{"formula": "Ti4Cd3Hg", "sg": "I4/mmm", "xc": "DFT-PBEsol", "bulk elastic modulus [GPa]": 103}
{"formula": "Ta3Rh5", "sg": "Amm2", "xc": "PET-MAD-S 1.6 (machine-learned potential)", "bulk elastic modulus [GPa]": 212}
{"formula": "MoWSi4", "sg": "Cmmm", "xc": "DFT-HSE06", "bulk elastic modulus [GPa]": 235}
{"formula": "MgScAu2", "sg": "P6_3/mmc", "xc": "PET-MAD-S 1.6 (machine-learned potential)", "bulk elastic modulus [GPa]": 92}
{"formula": "ZrSn2O6", "sg": "P-31m", "xc": "DFT-PBEsol", "bulk elastic modulus [GPa]": 193}
{"formula": "HfRh2Co", "sg": "P4/mmm", "xc": "DFT-HSE06", "bulk elastic modulus [GPa]": 201}
{"formula": "RbHCl2", "sg": "I4/mcm", "xc": "DFT (LDA)", "bulk elastic modulus [GPa]": 20}
{"formula": "BaGa3Si", "sg": "I4mm", "xc": "DFT-HSE06", "bulk elastic modulus [GPa]": 57}
{"formula": "Ag2CdSiTe4", "sg": "I-42m", "xc": "SevenNet-l3i5 (machine-learned potential)", "bulk elastic modulus [GPa]": 35}
{"formula": "TiNiGe", "sg": "P-62m", "xc": "MACE-MPA-0 (machine-learned potential)", "bulk elastic modulus [GPa]": 159}
{"formula": "TiW2Ru", "sg": "Immm", "xc": "PET-MAD-S 1.6 (machine-learned potential)", "bulk elastic modulus [GPa]": 217}
{"formula": "c-BN", "xc": "AFQMC", "bulk elastic modulus [GPa]": 387, "lab value": "bulk modulus 369 GPa (cubic)"}
{"formula": "Pb6STe5", "sg": "P-3m1", "xc": "DFT-PBEsol", "bulk elastic modulus [GPa]": 47}
{"formula": "Sr2IrZnC", "sg": "P4/mmm", "xc": "MACE-MPA-0 (machine-learned potential)", "bulk elastic modulus [GPa]": 55}
{"formula": "NbMo4Pt2Al", "sg": "P-4m2", "xc": "MACE-MPA-0 (machine-learned potential)", "bulk elastic modulus [GPa]": 296}
{"formula": "KCaAs", "sg": "P4/nmm", "xc": "DFT-PBEsol", "bulk elastic modulus [GPa]": 23}
{"formula": "Y4LiZn", "sg": "P4/mmm", "xc": "DFT-HSE06", "bulk elastic modulus [GPa]": 42}
{"formula": "ZrTi3N4O2", "sg": "Cm", "xc": "DFT-PBEsol", "bulk elastic modulus [GPa]": 183}
{"formula": "Be2SbN3", "sg": "Cmc21", "xc": "DFT-r2SCAN", "bulk elastic modulus [GPa]": 174}
{"formula": "ScTlGeI6", "sg": "P312", "xc": "PET-MAD-S 1.6 (machine-learned potential)", "bulk elastic modulus [GPa]": 11}
{"formula": "Pt5Al3", "sg": "Cmmm", "xc": "DFT-HSE06", "bulk elastic modulus [GPa]": 222}
{"formula": "La2Se3", "sg": "R-3c", "xc": "DFT-PBEsol", "bulk elastic modulus [GPa]": 51}
{"formula": "La6MoS12", "sg": "R-3", "xc": "PET-OMAD-S (machine-learned potential)", "bulk elastic modulus [GPa]": 38}
{"formula": "CaSiF6", "sg": "R-3", "xc": "PET-MAD-S 1.6 (machine-learned potential)", "bulk elastic modulus [GPa]": 14}
{"formula": "Co2Ni4AlGe5", "sg": "I4/mmm", "xc": "DFT-PBEsol", "bulk elastic modulus [GPa]": 165}
{"formula": "La3As2Te", "sg": "Immm", "xc": "DFT-HSE06", "bulk elastic modulus [GPa]": 67}
{"formula": "WTiRu6", "sg": "P-6m2", "xc": "PET-MAD-S 1.6 (machine-learned potential)", "bulk elastic modulus [GPa]": 243}
{"formula": "TaNbV10", "sg": "C2/m", "xc": "DFT-PBEsol", "bulk elastic modulus [GPa]": 193}
{"formula": "KScS2", "sg": "P-3m1", "xc": "PET-OMAD-S+D3(BJ) (machine-learned potential)", "bulk elastic modulus [GPa]": 55}
{"formula": "Ti3In", "sg": "Pm-3n", "xc": "DFT-PBEsol", "bulk elastic modulus [GPa]": 118}
{"formula": "Ru2CuAl", "sg": "P4/mmm", "xc": "PET-OMAD-S (machine-learned potential)", "bulk elastic modulus [GPa]": 216}
{"formula": "LaTeO", "sg": "I4/mmm", "xc": "PET-OMAD-S+D3(BJ) (machine-learned potential)", "bulk elastic modulus [GPa]": 59}